Relaxed structures from a DFT study of these cases:
- an O vacancy with 2 N in place of 2 O beside it near the interface of amorphous Al2O3 on bixbyite In2O3(001)
- an O vacancy near the interface of amorphous Al2O3 on bixbyite In2O3(001)

They can include metastable forms and reference structures, such as a clean host or a free molecule. Learned potentials proposed many of the starting structures, and made any amorphous part.

A periodic cell (Al44In48N2O135, charge +5, net moment 1 μB), relaxed in r2SCAN:
229
Lattice="10.1571 0 0 0 10.1571 0 0 0 26.5713" pbc="T T T"
O 6.714 4.25 0.034
O 8.832 6.452 0.017
O 2.15 4.618 0.317
O 3.934 9.463 0.285
In 2.677 7.842 1.006
In 7.998 2.801 1.124
In 0.184 5.031 1.082
In 0.253 9.922 1.063
In 2.778 2.803 1.246
In 5.336 5.478 1.209
In 7.657 7.808 1.21
In 5.313 0.582 1.256
O 9.345 1.317 2.043
O 1.253 6.498 2.12
O 6.336 9.141 2.134
O 4.301 4.028 2.21
O 4.024 6.809 2.312
O 1.739 9.222 2.396
O 3.707 1.326 2.537
O 6.571 1.778 2.547
O 8.835 4.197 2.469
O 6.805 6.344 2.505
O 9.123 8.729 2.473
O 1.422 3.661 2.647
In 7.844 0.15 3.313
In 2.721 5.246 3.296
In 0.492 7.765 3.644
In 4.966 2.652 3.742
In 10.042 2.684 3.671
In 5.552 7.738 3.658
In 2.715 0.128 3.984
In 7.803 5.199 4.032
O 4.028 8.678 4.737
O 8.794 1.239 4.833
O 1.382 1.658 4.794
O 6.486 3.628 4.81
O 1.745 6.309 4.844
O 9.132 6.77 4.766
O 6.83 9.156 4.838
O 3.685 4.09 4.878
O 9.216 3.98 5.236
O 6.335 6.386 5.218
O 1.292 9.06 5.19
O 4.153 1.286 5.256
In 0.177 0.42 6.165
In 2.719 2.631 6.173
In 7.803 2.619 6.189
In 5.249 4.826 6.198
In 0.182 5.516 6.16
In 2.696 7.701 6.168
In 7.778 7.707 6.164
In 5.259 9.894 6.177
O 4.11 6.34 7.148
O 6.378 1.262 7.167
O 1.269 3.946 7.154
O 9.224 9.025 7.156
O 1.75 1.178 7.539
O 6.792 4.007 7.545
O 8.739 6.255 7.514
O 3.683 9.097 7.513
O 9.126 1.616 7.597
O 4.039 3.557 7.648
O 1.362 6.717 7.61
O 6.448 8.649 7.612
In 7.805 0.038 8.343
In 2.68 5.116 8.332
In 0.516 2.568 8.668
In 5.574 2.568 8.707
In 4.899 7.656 8.661
In 9.951 7.656 8.682
In 2.679 0.014 9.027
In 7.789 5.094 9.021
O 9.12 3.482 9.816
O 6.423 6.662 9.806
O 1.329 8.611 9.83
O 6.82 1.096 9.908
O 4.044 1.553 9.894
O 1.73 3.966 9.934
O 3.638 6.198 9.88
O 8.741 9.075 9.965
O 1.215 1.179 10.315
O 6.394 3.867 10.324
O 9.19 6.267 10.278
O 4.096 8.95 10.283
In 5.226 5.432 11.131
In 2.635 7.593 11.141
In 5.262 0.287 11.173
In 2.629 2.472 11.214
In 7.83 2.462 11.188
In 0.145 4.703 11.172
In 7.774 7.595 11.202
In 0.168 9.773 11.295
O 4.074 3.875 12.094
O 6.362 8.931 12.23
O 1.156 6.237 12.258
O 9.245 1.116 12.462
O 8.831 3.839 12.549
O 6.456 1.521 12.613
O 6.739 6.194 12.595
O 4.009 6.662 12.555
O 1.696 8.892 12.637
O 1.407 3.446 12.733
O 9.118 8.474 12.718
O 3.592 1.04 12.774
In 2.662 5.147 13.208
In 7.76 10.02 13.395
In 4.843 2.519 13.456
In 10.096 2.516 13.844
In 5.466 7.648 13.76
In 7.759 4.947 13.872
In 0.434 7.526 13.86
In 3.181 9.393 14.007
O 6.202 3.366 14.807
O 3.682 4.416 14.832
O 8.996 6.272 15.017
O 7.194 8.434 15.006
O 1.973 6.48 15.105
O 7.83 0.821 15.277
O 8.807 3.569 15.327
O 6.075 6.012 15.288
O 0.729 1.566 15.544
O 1.324 8.949 15.466
Al 7.481 2.462 15.708
Al 5.217 4.54 15.724
N 4.13 1.3 15.982
Al 7.493 6.884 15.975
O 1.054 4.272 16.146
Al 2.642 5.074 16.191
Al 7.523 9.543 16.41
Al 0.516 0.02 16.544
Al 9.637 5.209 16.534
Al 1.61 7.509 16.636
N 3.411 0.96 16.735
Al 0.807 2.702 16.997
O 9.181 9.304 17.026
O 4.272 4.175 17.122
O 7.917 5.444 17.195
O 6.939 2.663 17.335
O 0.077 6.789 17.265
O 6.245 0.044 17.39
O 2.725 6.329 17.5
O 7.107 7.824 17.465
O 0.489 1.199 17.893
O 1.422 8.785 18.007
O 9.648 3.813 18.089
O 2.065 3.183 18.325
Al 9.814 8.238 18.445
Al 7.827 3.737 18.451
Al 6.449 1.3 18.61
Al 3.829 3.36 18.593
Al 7.45 6.478 18.677
Al 5.961 8.77 18.713
O 4.266 8.979 18.728
Al 2.698 6.038 19.229
O 4.787 1.99 19.263
Al 2.691 8.979 19.307
Al 0.756 3.796 19.4
O 6.994 4.913 19.455
Al 0.686 0.853 19.593
O 7.516 2.35 19.64
O 8.876 7.131 19.589
O 3.832 4.734 19.699
O 6.162 7.233 19.673
O 6.904 9.988 19.723
O 9.758 9.598 19.79
O 2.371 0.469 19.929
O 1.282 5.291 20.049
O 2.375 7.47 20.232
O 0.217 2.416 20.355
Al 3.949 1.139 20.776
Al 5.977 5.816 20.767
Al 8.29 9.816 20.804
Al 6.499 2.745 21.022
Al 8.603 6.917 21.39
Al 3.834 4.452 21.514
O 4.439 6.318 21.545
O 3.205 2.644 21.583
O 5.568 4.131 21.604
O 5.608 1.371 21.686
Al 1.607 6.349 21.679
Al 9.333 2.48 21.816
O 3.794 9.643 21.782
O 7.915 8.487 21.901
O 9.093 0.729 22.04
O 7.3 5.913 21.953
O 7.813 3.211 22.066
O 10.041 6.271 22.15
Al 3.994 7.872 22.221
O 2.412 4.848 22.47
Al 1.899 3.021 22.832
O 0.174 3.539 22.761
O 2.352 7.548 22.823
O 1.474 1.102 22.902
Al 6.931 4.416 23.14
Al 2.927 0.126 23.187
Al 0.009 0.191 23.424
Al 6.987 8.456 23.44
Al 5.742 1.285 23.455
Al 9.932 5.118 23.561
O 5.239 8.015 23.555
O 6.962 0.033 23.989
O 0.052 8.682 23.965
O 4.138 1.01 24.11
O 6.176 2.876 24.055
O 8.352 4.821 24.239
O 5.916 5.492 24.254
O 7.884 7.444 24.529
O 1.888 3.274 24.614
O 0.938 5.948 24.624
Al 1.736 7.804 24.552
O 2.494 9.448 24.628
O 9.552 1.219 24.77
Al 4.941 6.835 24.918
Al 2.467 5 25.217
O 3.209 6.816 25.342
Al 7.973 0.555 25.385
Al 9.403 7.909 25.443
Al 0.613 2.374 25.541
O 4.295 4.489 25.488
Al 7.438 5.807 25.462
Al 3.283 0.522 25.743
Al 5.555 3.131 25.697
O 6.898 1.528 26.349
O 0.907 8.159 26.3
O 8.605 9.332 26.333
O 6.043 6.901 26.35
O 1.676 1.253 26.505
O 4.314 2.005 26.467
O 9.724 3.362 26.505

A periodic cell (Al44In48N2O135, charge +5, net moment 1 μB), relaxed in HSE06:
229
Lattice="10.1571 0 0 0 10.1571 0 0 0 26.5713" pbc="T T T"
O 8.849 6.462 0.023
O 6.556 4.159 0.089
O 3.909 9.579 0.32
O 2.012 4.588 0.353
In 2.728 7.878 0.969
In 7.922 2.783 1.096
In 0.114 5.035 1.116
In 0.256 9.931 1.082
In 5.343 0.64 1.21
In 7.649 7.832 1.177
In 2.754 2.832 1.263
In 5.388 5.495 1.272
O 9.337 1.311 2.074
O 1.241 6.496 2.141
O 6.332 9.155 2.13
O 4.26 4.084 2.241
O 4.035 6.84 2.323
O 1.746 9.223 2.406
O 3.71 1.365 2.537
O 8.785 4.172 2.479
O 6.835 6.386 2.535
O 9.111 8.73 2.488
O 6.549 1.784 2.594
O 1.42 3.656 2.715
In 7.836 0.158 3.291
In 2.698 5.27 3.279
In 0.493 7.775 3.624
In 5.555 7.773 3.64
In 4.95 2.677 3.73
In 10.021 2.673 3.652
In 2.72 0.144 3.958
In 7.806 5.206 4.035
O 8.782 1.23 4.845
O 1.372 1.649 4.807
O 6.474 3.645 4.82
O 9.145 6.769 4.779
O 4.036 8.695 4.753
O 6.83 9.168 4.848
O 3.682 4.106 4.903
O 1.756 6.315 4.863
O 9.212 3.98 5.244
O 6.334 6.4 5.227
O 1.297 9.059 5.192
O 4.146 1.297 5.26
In 0.176 0.419 6.138
In 2.715 2.64 6.149
In 0.194 5.515 6.135
In 7.781 7.713 6.139
In 7.797 2.619 6.161
In 5.245 4.838 6.18
In 2.7 7.711 6.152
In 5.257 9.905 6.153
O 6.374 1.262 7.169
O 1.274 3.954 7.159
O 4.113 6.339 7.176
O 9.23 9.026 7.16
O 6.784 4.004 7.542
O 8.751 6.263 7.514
O 3.691 9.096 7.527
O 1.748 1.184 7.552
O 9.123 1.614 7.588
O 1.377 6.714 7.617
O 6.456 8.653 7.613
O 4.028 3.554 7.669
In 7.813 0.038 8.303
In 2.685 5.12 8.319
In 0.513 2.57 8.631
In 4.912 7.66 8.638
In 5.572 2.566 8.676
In 9.965 7.654 8.651
In 2.678 0.016 9.014
In 7.803 5.088 8.983
O 9.126 3.479 9.798
O 6.424 6.653 9.807
O 1.333 8.61 9.834
O 6.844 1.081 9.889
O 4.058 1.544 9.939
O 1.725 3.965 9.926
O 3.638 6.181 9.922
O 8.739 9.062 9.963
O 1.224 1.174 10.325
O 6.396 3.845 10.305
O 9.201 6.255 10.264
O 4.106 8.942 10.283
In 5.312 0.253 11.114
In 0.146 4.693 11.146
In 5.238 5.403 11.09
In 2.649 7.6 11.132
In 2.619 2.493 11.184
In 7.836 2.459 11.151
In 7.798 7.57 11.166
In 0.148 9.769 11.256
O 4.08 3.888 12.102
O 1.183 6.212 12.242
O 6.355 8.897 12.249
O 9.244 1.087 12.465
O 8.848 3.815 12.517
O 6.444 1.488 12.562
O 6.782 6.097 12.556
O 4.013 6.733 12.63
O 1.641 8.857 12.618
O 1.423 3.433 12.731
O 9.097 8.439 12.724
O 3.554 1.051 12.868
In 2.672 5.146 13.206
In 4.872 2.509 13.412
In 7.762 10.004 13.383
In 5.611 7.499 13.691
In 10.107 2.495 13.828
In 0.402 7.447 13.836
In 7.792 4.876 13.886
In 2.922 9.571 14.022
O 6.163 3.31 14.816
O 3.668 4.461 14.836
O 8.995 6.244 14.999
O 7.116 8.381 14.997
O 1.938 6.502 15.1
O 7.763 0.757 15.261
O 8.776 3.477 15.262
O 6.092 5.949 15.267
O 0.747 1.554 15.538
O 1.368 8.988 15.46
Al 7.454 2.4 15.712
Al 5.198 4.499 15.733
N 4.158 1.216 16.02
Al 7.492 6.84 15.986
O 1.032 4.275 16.137
Al 2.628 5.066 16.206
Al 7.493 9.494 16.427
Al 0.522 0.017 16.577
Al 9.66 5.232 16.589
Al 1.617 7.517 16.643
N 3.429 0.894 16.763
Al 0.794 2.701 17.001
O 9.182 9.286 16.982
O 4.233 4.137 17.112
O 7.937 5.457 17.167
O 6.949 2.638 17.338
O 0.083 6.814 17.253
O 6.249 0.029 17.419
O 7.112 7.818 17.449
O 2.721 6.33 17.487
O 0.465 1.202 17.894
O 1.416 8.808 17.987
O 9.636 3.816 18.074
O 2.045 3.17 18.31
Al 9.809 8.252 18.449
Al 7.818 3.704 18.471
Al 6.428 1.287 18.647
Al 3.807 3.341 18.609
Al 7.467 6.48 18.681
Al 5.952 8.761 18.748
O 4.253 8.923 18.692
Al 2.675 6.03 19.225
O 4.757 1.958 19.259
Al 2.698 8.975 19.321
Al 0.749 3.785 19.408
O 6.979 4.918 19.392
Al 0.677 0.841 19.6
O 8.893 7.138 19.572
O 7.477 2.357 19.662
O 3.807 4.731 19.678
O 6.194 7.234 19.676
O 6.892 9.985 19.749
O 9.732 9.598 19.772
O 2.364 0.457 19.932
O 1.257 5.293 20.006
O 2.341 7.466 20.213
O 0.183 2.398 20.324
Al 3.948 1.149 20.815
Al 6.019 5.804 20.775
Al 8.281 9.796 20.836
Al 6.502 2.731 21.081
Al 8.646 6.927 21.39
Al 3.85 4.47 21.496
O 4.464 6.337 21.512
O 3.207 2.663 21.574
O 5.579 4.138 21.556
O 5.597 1.374 21.724
Al 1.656 6.395 21.69
Al 9.358 2.453 21.829
O 3.805 9.642 21.793
O 7.411 5.83 21.866
O 7.887 8.462 21.914
O 9.131 0.699 22.038
O 7.823 3.139 22.122
O 10.101 6.327 22.141
Al 4.055 7.867 22.288
O 2.421 4.874 22.423
O 0.205 3.582 22.66
Al 1.908 3.049 22.832
O 1.488 1.128 22.882
O 2.409 7.565 22.851
Al 2.938 0.144 23.196
Al 7.057 4.421 23.179
Al 0.051 0.198 23.448
Al 5.751 1.305 23.511
Al 10.029 5.143 23.531
Al 6.952 8.426 23.487
O 5.236 7.928 23.618
O 6.954 0.022 23.999
O 0.113 8.696 23.972
O 4.127 1.054 24.108
O 6.155 2.908 24.09
O 6.17 5.551 24.188
O 8.494 4.818 24.253
O 7.98 7.5 24.525
O 1.794 3.324 24.607
O 0.973 6.012 24.62
Al 1.787 7.856 24.587
O 2.475 9.525 24.649
O 9.55 1.221 24.768
Al 4.886 6.508 24.948
O 4.168 4.735 25.319
Al 2.402 5.038 25.302
Al 7.997 0.496 25.397
Al 7.51 5.909 25.363
O 3.179 6.947 25.483
Al 9.479 7.917 25.455
Al 0.566 2.41 25.576
Al 5.315 3.394 25.578
Al 3.265 0.605 25.754
O 6.067 6.836 26.344
O 0.927 8.206 26.336
O 8.662 9.303 26.347
O 4.277 2.124 26.427
O 1.649 1.304 26.529
O 6.963 1.331 26.471
O 9.649 3.347 26.55

A periodic cell (Al44In48N2O135, charge +6), relaxed in HSE06:
229
Lattice="10.1571 0 0 0 10.1571 0 0 0 26.5713" pbc="T T T"
O 8.847 6.457 0.026
O 6.56 4.167 0.08
O 2.01 4.584 0.35
O 3.91 9.578 0.317
In 2.73 7.88 0.965
In 7.923 2.787 1.092
In 0.116 5.04 1.111
In 0.258 9.932 1.076
In 5.343 0.643 1.206
In 7.65 7.839 1.174
In 2.756 2.834 1.259
In 5.393 5.501 1.276
O 9.342 1.316 2.072
O 1.245 6.501 2.138
O 6.336 9.164 2.129
O 4.262 4.09 2.236
O 4.039 6.849 2.326
O 1.75 9.231 2.404
O 3.716 1.374 2.534
O 8.789 4.178 2.477
O 6.838 6.396 2.534
O 9.114 8.738 2.483
O 6.553 1.793 2.59
O 1.43 3.663 2.716
In 7.844 0.171 3.283
In 2.702 5.282 3.272
In 10.025 2.687 3.643
In 0.503 7.792 3.614
In 5.558 7.788 3.634
In 4.958 2.691 3.722
In 2.722 0.164 3.951
In 7.817 5.225 4.027
O 8.787 1.247 4.843
O 1.38 1.674 4.811
O 6.479 3.667 4.814
O 9.154 6.79 4.776
O 4.046 8.719 4.754
O 6.839 9.19 4.848
O 3.691 4.131 4.903
O 1.769 6.337 4.861
O 9.223 4.001 5.241
O 6.344 6.425 5.227
O 1.304 9.082 5.19
O 4.151 1.324 5.261
In 0.188 0.446 6.129
In 7.806 2.645 6.144
In 2.722 2.672 6.142
In 0.207 5.54 6.12
In 2.711 7.74 6.142
In 7.793 7.738 6.128
In 5.266 9.932 6.14
In 5.252 4.867 6.166
O 6.379 1.289 7.168
O 1.286 3.993 7.163
O 4.127 6.367 7.182
O 9.248 9.054 7.161
O 6.794 4.034 7.533
O 8.773 6.297 7.51
O 3.701 9.129 7.533
O 1.758 1.22 7.562
O 9.132 1.649 7.585
O 1.396 6.752 7.614
O 6.47 8.683 7.612
O 4.027 3.587 7.682
In 7.828 0.068 8.275
In 2.698 5.169 8.32
In 0.518 2.613 8.617
In 4.92 7.695 8.626
In 9.994 7.687 8.639
In 5.58 2.599 8.654
In 2.692 0.057 9.012
In 7.821 5.121 8.957
O 9.145 3.524 9.809
O 6.44 6.685 9.796
O 6.887 1.111 9.88
O 1.734 4.022 9.924
O 1.359 8.648 9.858
O 4.083 1.581 9.977
O 3.638 6.249 9.952
O 8.742 9.093 9.96
O 1.233 1.227 10.339
O 6.4 3.867 10.286
O 9.22 6.295 10.254
O 4.131 8.989 10.286
In 5.244 5.43 11.043
In 5.375 0.267 11.072
In 7.835 2.51 11.129
In 0.168 4.76 11.135
In 2.629 2.564 11.163
In 7.815 7.59 11.151
In 2.692 7.703 11.194
In 0.136 9.807 11.216
O 4.081 3.96 12.087
O 1.218 6.294 12.238
O 6.362 8.918 12.266
O 9.277 1.109 12.513
O 8.83 3.864 12.512
O 6.796 6.072 12.52
O 6.427 1.508 12.553
O 1.419 3.51 12.736
O 4.013 6.835 12.705
O 9.078 8.439 12.74
O 1.596 8.996 12.666
O 3.441 1.201 12.989
In 2.696 5.218 13.224
In 4.877 2.58 13.387
In 7.774 10.02 13.387
In 5.691 7.456 13.661
In 10.067 2.614 13.794
In 0.406 7.46 13.839
In 7.764 4.873 13.91
In 2.098 0.18 14.092
O 6.196 3.284 14.821
O 3.702 4.433 14.816
O 8.995 6.21 15.017
O 7.083 8.343 15.012
O 1.929 6.439 15.104
O 7.784 0.71 15.288
O 8.803 3.417 15.293
O 6.111 5.899 15.26
O 0.896 1.413 15.418
O 1.274 8.916 15.454
Al 7.457 2.352 15.731
Al 5.214 4.453 15.752
N 4.3 0.947 15.96
Al 7.49 6.801 16.01
O 1.045 4.201 16.109
Al 2.647 5.006 16.201
Al 7.47 9.444 16.448
N 3.493 0.633 16.624
Al 9.66 5.181 16.611
Al 1.619 7.442 16.639
Al 0.502 10.028 16.678
Al 0.825 2.669 17.008
O 9.142 9.195 17.025
O 4.205 4.065 17.093
O 7.935 5.419 17.179
O 6.937 2.615 17.344
O 0.1 6.75 17.283
O 6.247 0 17.436
O 2.732 6.279 17.481
O 7.069 7.768 17.457
O 0.409 1.178 17.839
O 1.399 8.793 17.95
O 9.644 3.789 18.063
O 2.037 3.105 18.315
Al 7.811 3.675 18.482
Al 9.799 8.173 18.486
Al 3.801 3.293 18.615
Al 6.419 1.254 18.668
Al 7.441 6.444 18.698
O 4.234 8.876 18.67
Al 5.934 8.726 18.769
O 4.743 1.91 19.249
Al 2.683 6.006 19.23
Al 2.69 8.957 19.325
Al 0.746 3.757 19.417
O 6.951 4.884 19.392
Al 0.649 0.82 19.584
O 8.874 7.086 19.587
O 7.468 2.331 19.669
O 3.804 4.694 19.662
O 6.182 7.208 19.697
O 9.726 9.562 19.758
O 6.88 9.953 19.761
O 2.34 0.445 19.89
O 1.263 5.261 20
O 2.295 7.452 20.185
O 0.152 2.368 20.302
Al 3.938 1.131 20.818
Al 6 5.776 20.792
Al 8.275 9.765 20.844
Al 6.494 2.715 21.093
Al 8.632 6.894 21.415
Al 3.832 4.441 21.487
O 4.428 6.32 21.486
O 3.184 2.644 21.551
O 5.557 4.115 21.553
O 5.583 1.357 21.724
Al 1.649 6.376 21.7
Al 9.348 2.427 21.831
O 3.779 9.624 21.767
O 7.397 5.794 21.871
O 7.881 8.434 21.918
O 9.13 0.672 22.03
O 7.816 3.116 22.129
O 10.095 6.297 22.142
Al 4.048 7.849 22.287
O 2.413 4.853 22.422
O 0.201 3.564 22.64
Al 1.898 3.027 22.832
O 2.401 7.556 22.843
O 1.482 1.111 22.871
Al 2.928 0.124 23.191
Al 7.059 4.397 23.198
Al 0.049 0.181 23.451
Al 5.744 1.291 23.514
Al 10.031 5.116 23.538
Al 6.947 8.413 23.496
O 5.232 7.912 23.605
O 6.949 0.01 23.998
O 0.108 8.679 23.967
O 4.116 1.041 24.095
O 6.15 2.895 24.089
O 6.17 5.538 24.191
O 8.496 4.798 24.261
O 7.977 7.482 24.526
O 1.779 3.316 24.601
O 0.972 6.001 24.616
Al 1.781 7.844 24.589
O 2.467 9.514 24.647
O 9.547 1.215 24.76
Al 4.883 6.493 24.95
O 4.162 4.725 25.308
Al 2.4 5.032 25.299
Al 7.993 0.492 25.396
Al 7.507 5.892 25.374
O 3.177 6.94 25.478
Al 9.475 7.907 25.455
Al 0.559 2.403 25.578
Al 5.314 3.391 25.578
Al 3.26 0.599 25.75
O 6.062 6.834 26.342
O 0.923 8.198 26.334
O 8.66 9.298 26.342
O 4.274 2.12 26.418
O 1.645 1.298 26.526
O 6.962 1.334 26.468
O 9.648 3.346 26.549

A periodic cell (Al44In48N2O135, charge +5, net moment 1 μB), relaxed in HSE06:
229
Lattice="10.1571 0 0 0 10.1571 0 0 0 26.5713" pbc="T T T"
O 8.848 6.463 0.022
O 6.556 4.162 0.086
O 3.908 9.581 0.318
O 2.011 4.59 0.353
In 2.727 7.88 0.966
In 7.921 2.785 1.092
In 0.113 5.037 1.113
In 0.255 9.933 1.078
In 5.342 0.642 1.207
In 7.647 7.834 1.174
In 2.753 2.834 1.26
In 5.386 5.497 1.268
O 9.336 1.312 2.07
O 1.239 6.497 2.138
O 6.33 9.157 2.127
O 4.259 4.085 2.238
O 4.033 6.841 2.32
O 1.744 9.224 2.402
O 3.709 1.366 2.533
O 8.784 4.173 2.476
O 6.833 6.387 2.531
O 9.11 8.732 2.484
O 6.548 1.786 2.591
O 1.42 3.656 2.713
In 7.835 0.16 3.287
In 2.697 5.271 3.275
In 10.019 2.675 3.648
In 0.491 7.777 3.619
In 5.553 7.774 3.636
In 4.949 2.678 3.725
In 2.718 0.145 3.953
In 7.804 5.208 4.03
O 4.034 8.696 4.748
O 8.78 1.231 4.84
O 1.37 1.65 4.803
O 6.472 3.647 4.815
O 9.142 6.77 4.774
O 6.828 9.169 4.844
O 3.68 4.107 4.899
O 1.754 6.316 4.859
O 9.21 3.981 5.239
O 6.332 6.401 5.223
O 1.295 9.06 5.187
O 4.144 1.298 5.255
In 0.175 0.42 6.132
In 2.713 2.641 6.143
In 0.191 5.516 6.128
In 2.698 7.712 6.146
In 7.779 7.714 6.133
In 5.255 9.906 6.148
In 7.794 2.62 6.155
In 5.243 4.838 6.174
O 6.371 1.263 7.162
O 1.271 3.955 7.151
O 4.11 6.339 7.168
O 9.228 9.026 7.153
O 1.747 1.185 7.547
O 6.78 4.005 7.536
O 8.748 6.264 7.508
O 3.688 9.097 7.523
O 9.121 1.614 7.58
O 1.374 6.716 7.611
O 6.454 8.654 7.608
O 4.024 3.553 7.665
In 7.812 0.038 8.294
In 2.682 5.12 8.312
In 0.51 2.572 8.623
In 4.909 7.659 8.63
In 9.963 7.655 8.645
In 5.569 2.567 8.67
In 2.674 0.015 9.009
In 7.799 5.09 8.975
O 9.123 3.482 9.787
O 6.421 6.653 9.799
O 1.331 8.609 9.831
O 6.843 1.083 9.876
O 4.055 1.542 9.943
O 1.721 3.965 9.918
O 3.633 6.183 9.911
O 8.737 9.064 9.957
O 1.219 1.172 10.318
O 6.39 3.845 10.3
O 9.199 6.258 10.255
O 4.103 8.94 10.277
In 5.319 0.245 11.098
In 7.836 2.461 11.139
In 0.144 4.697 11.137
In 5.233 5.406 11.081
In 2.646 7.598 11.129
In 2.609 2.491 11.178
In 7.797 7.57 11.159
In 0.146 9.767 11.254
O 4.069 3.888 12.087
O 1.176 6.212 12.243
O 6.356 8.896 12.239
O 9.237 1.089 12.456
O 6.444 1.484 12.544
O 8.842 3.824 12.501
O 6.78 6.102 12.546
O 4.013 6.717 12.613
O 1.641 8.855 12.617
O 1.414 3.432 12.722
O 9.096 8.44 12.721
O 3.541 1.05 12.897
In 2.664 5.141 13.2
In 4.871 2.509 13.378
In 7.76 10.002 13.376
In 5.6 7.501 13.682
In 10.092 2.501 13.816
In 0.402 7.454 13.839
In 7.8 4.892 13.878
In 2.929 9.555 14.028
O 6.1 3.244 14.848
O 3.651 4.474 14.836
O 9.002 6.25 15.003
O 7.105 8.37 14.996
O 1.94 6.527 15.107
O 8.737 3.47 15.228
O 6.113 5.914 15.243
O 7.754 0.742 15.258
O 0.719 1.574 15.534
O 1.351 9.004 15.46
Al 7.435 2.385 15.708
Al 5.183 4.489 15.724
Al 7.485 6.832 15.984
O 1.024 4.294 16.133
Al 2.626 5.089 16.211
N 3.886 0.351 16.339
Al 7.484 9.484 16.428
Al 0.494 0.037 16.557
Al 9.666 5.256 16.602
N 3.585 1.334 16.702
Al 1.614 7.537 16.651
Al 0.804 2.717 17.001
O 9.173 9.299 16.993
O 4.233 4.19 17.121
O 7.942 5.462 17.171
O 6.959 2.633 17.342
O 0.08 6.834 17.259
O 6.253 0.032 17.426
O 7.102 7.815 17.445
O 2.71 6.348 17.496
O 0.501 1.206 17.887
O 1.424 8.815 17.999
O 9.636 3.822 18.072
O 2.037 3.201 18.314
Al 7.82 3.709 18.47
Al 9.815 8.266 18.457
Al 3.805 3.341 18.59
Al 6.436 1.292 18.652
Al 7.47 6.486 18.683
O 4.258 8.935 18.715
Al 5.955 8.765 18.76
Al 2.676 6.029 19.231
O 4.765 1.969 19.263
Al 2.7 8.975 19.338
Al 0.744 3.797 19.413
O 6.982 4.923 19.393
Al 0.686 0.85 19.596
O 8.893 7.15 19.575
O 7.484 2.363 19.665
O 3.802 4.724 19.68
O 6.2 7.239 19.682
O 9.738 9.611 19.774
O 6.899 9.991 19.753
O 2.372 0.467 19.93
O 1.251 5.304 20.015
O 2.346 7.467 20.223
O 0.183 2.403 20.321
Al 3.953 1.154 20.815
Al 6.02 5.806 20.777
Al 8.287 9.802 20.84
Al 6.502 2.734 21.081
Al 8.646 6.931 21.393
Al 3.851 4.467 21.494
O 4.464 6.337 21.509
O 3.21 2.662 21.581
O 5.581 4.14 21.558
O 5.601 1.374 21.724
Al 1.655 6.394 21.694
Al 9.359 2.457 21.828
O 3.803 9.642 21.791
O 7.412 5.833 21.868
O 7.89 8.467 21.916
O 9.133 0.704 22.042
O 7.824 3.141 22.124
O 10.099 6.33 22.146
Al 4.053 7.867 22.285
O 2.424 4.874 22.425
O 0.207 3.584 22.661
Al 1.909 3.05 22.834
O 1.488 1.13 22.883
O 2.409 7.564 22.854
Al 2.938 0.146 23.194
Al 7.055 4.423 23.178
Al 0.052 0.2 23.45
Al 5.752 1.306 23.511
Al 10.027 5.144 23.533
Al 6.951 8.428 23.486
O 5.235 7.93 23.616
O 6.954 0.023 23.999
O 0.112 8.697 23.971
O 4.128 1.053 24.108
O 6.154 2.909 24.09
O 6.168 5.552 24.188
O 8.492 4.818 24.254
O 7.978 7.5 24.524
O 1.795 3.325 24.608
O 0.971 6.013 24.622
Al 1.786 7.858 24.586
O 2.473 9.528 24.648
O 9.551 1.222 24.77
Al 4.885 6.511 24.946
O 4.167 4.738 25.321
Al 2.401 5.04 25.302
Al 7.997 0.497 25.396
Al 7.508 5.909 25.363
O 3.178 6.95 25.482
Al 9.478 7.918 25.453
Al 0.566 2.412 25.576
Al 5.314 3.396 25.577
Al 3.265 0.606 25.752
O 6.065 6.839 26.342
O 0.925 8.208 26.334
O 8.661 9.303 26.345
O 4.277 2.126 26.425
O 1.648 1.306 26.529
O 6.962 1.333 26.469
O 9.648 3.349 26.548
